| formula | space group | system | functional | ε∞ | observed |
|---|---|---|---|---|---|
| 2H-molybdenum(IV) selenide | - | - | HSE06+D3 | 13.3 | electronic permittivity 17.1 (2H, in the basal plane, infrared reflectivity) |
| β-cadmium diphosphide | - | - | DFT-r2SCAN | 8.91 | CdP2 (tetragonal): electronic permittivity 7.7 (single crystal, along c, 300 K, infrared reflectivity oscillator fit) |
| tetraboron carbide | Cm | on the r2SCAN+rVV10 structure | DFT-r2SCAN | 6.78 | - |
| BaGa2Ge2O8 | P21/c | - | DFT (LDA) | 3.11 | - |